At the ωB97M-V//ωB97X-D3(BJ) level, MnOBr → MnBr + O (gas phase) (remark: not checked against measurements; spin-contaminated) shows a dissociation energy at 0 K of 4.04 eV. According to r²SCAN-D4//ωB97X-D3(BJ), the gas-phase dissociation MgCl(NEt2) → Mg(NEt2) + Cl (remark: not checked against measurements) has a dissociation energy at 0 K of 4.85 eV.